Compound; Symmetry; System; Method; Result
NbB4; P6_3/mmc; -; r²SCAN; density of states within about 0.2 eV of the Fermi energy 0.270 states/eV per atom
Sr2Cu2Ag; Immm; -; optB86b-vdW; density of states within about 0.2 eV of the Fermi energy 0.557 states/eV per atom
ZrTiPd; P4/nmm; -0.8% biaxial strain in the (001) plane; PBEsol; "density of states within about 0.2 eV of the Fermi energy 0.889 states/eV per atom; ΔE vs. the undeformed cell 1.060 meV per atom; average in-plane stress (tensile positive) -0.560 GPa"
B2 PdCu; Pm-3m; -1.5% biaxial strain in the (111) plane, other dimensions held; r²SCAN; "density of states within about 0.2 eV of the Fermi energy 0.792 states/eV per atom; mean Fermi velocity ⟨vF⟩ 3.549 10⁵ m/s; ΔE vs. the undeformed cell 8.023 meV per atom; average in-plane stress (tensile positive) -6.779 GPa"
MoC; Cmcm; at 12 GPa; LDA (VWN); "density of states within about 0.2 eV of the Fermi energy 0.476 states/eV per atom; mean Fermi velocity ⟨vF⟩ 5.981 10⁵ m/s"
Ti2GaAl3; Cmmm; -; TPSS; density of states within about 0.2 eV of the Fermi energy 0.429 states/eV per atom
Ti2PtAl3; R-3m; -; PBEsol+SOC; density of states within about 0.2 eV of the Fermi energy 0.939 states/eV per atom
BaMn2Sn2; I4/mmm; -; PBEsol; "density of states within about 0.2 eV of the Fermi energy 0.408 states/eV per atom; maximum spin magnetic moment on a single atom 3.602 μ_B"
TaWTiC3; R3; -; HSE06; density of states within about 0.2 eV of the Fermi energy 0.670 states/eV per atom
ScSbSe; P4/nmm; -; LDA; "density of states within about 0.2 eV of the Fermi energy 0.382 states/eV per atom; polycrystalline shear modulus in the Voigt-Reuss-Hill approximation 43.57 GPa; Young's modulus (Voigt–Reuss–Hill average) 107.5 GPa; elastic constant C11 148.4 GPa; elastic constant C12 53.95 GPa; elastic constant C13 20.96 GPa"
NbPb2CGe2; I-4m2; -; PBEsol; density of states within about 0.2 eV of the Fermi energy 0.526 states/eV per atom
Sr2MnO3; Immm; -; AM05; "density of states within about 0.2 eV of the Fermi energy 0.179 states/eV per atom; spin polarisation near the Fermi level -29.09 %; maximum spin magnetic moment on a single atom 3.239 μ_B"
CoAuCu; P3m1; +1% biaxial strain in the (11-20) plane; r2SCAN+rVV10; "density of states within about 0.2 eV of the Fermi energy 0.655 states/eV per atom; mean Fermi velocity ⟨vF⟩ 4.535 10⁵ m/s; spin polarisation near the Fermi level -58.81 %; maximum spin magnetic moment on a single atom 2.058 μ_B; ΔE vs. the undeformed cell 2.079 meV per atom; average in-plane stress (tensile positive) 2.496 GPa"
MgYZn2Pb; I-4m2; -; r²SCAN; density of states within about 0.2 eV of the Fermi energy 0.225 states/eV per atom
Ca2CuAuN; P4/mmm; -; BLYP; density of states within about 0.2 eV of the Fermi energy 0.428 states/eV per atom
MnP-type NiGe; -; -; AM05; density of states within about 0.2 eV of the Fermi energy 0.297 states/eV per atom
Nb2InC; R-3m; on the lattice of Zr2InC; PBEsol; "density of states within about 0.2 eV of the Fermi energy 0.663 states/eV per atom; mean Fermi velocity ⟨vF⟩ 3.551 10⁵ m/s; polarization-averaged intraband plasma energy 4.124 eV; free-carrier plasma energy in the ab plane 4.009 eV; intraband plasma frequency ωp (E ∥ c) 4.345 eV; ρ × λ (directional average) 14.44 10⁻¹⁶ Ω m²"
Ba2RhCu2; R-3m; -; r²SCAN; "density of states within about 0.2 eV of the Fermi energy 0.728 states/eV per atom; polarization-averaged intraband plasma energy 2.996 eV; free-carrier plasma energy in the ab plane 2.944 eV; intraband plasma frequency ωp (E ∥ c) 3.098 eV; ρ × λ (directional average) 21.97 10⁻¹⁶ Ω m²; in-plane ρ0 × λ (⊥ c) 23.89 10⁻¹⁶ Ω m²"
CuO; P42/mmc; -0.8% uniaxial strain along [100]; WC; "density of states within about 0.2 eV of the Fermi energy 0.547 states/eV per atom; mean Fermi velocity ⟨vF⟩ 3.004 10⁵ m/s; ΔE vs. the undeformed cell 0.363 meV per atom; axial stress under uniaxial loading (tensile positive) -1.341 GPa"
Pt5Zn; Cmmm; -; LDA; density of states within about 0.2 eV of the Fermi energy 0.855 states/eV per atom
Ag5Sn; R32; -; vdW-DF3-opt2; density of states within about 0.2 eV of the Fermi energy 0.273 states/eV per atom
WC-type NbN; P-6m2; +1.2% shear strain between [11-20] and [0001]; LAK; "density of states within about 0.2 eV of the Fermi energy 0.063 states/eV per atom; ΔE vs. the undeformed cell 1.052 meV per atom; tangential stress 2.540 GPa"
In; Cmcm; -; PBEsol; density of states within about 0.2 eV of the Fermi energy 0.467 states/eV per atom
NbRh3; Pm-3m; -1% biaxial strain in the (111) plane; r2SCAN+SOC; "density of states within about 0.2 eV of the Fermi energy 0.514 states/eV per atom; mean Fermi velocity ⟨vF⟩ 5.551 10⁵ m/s; ΔE vs. the undeformed cell 5.562 meV per atom; average in-plane stress (tensile positive) -6.301 GPa"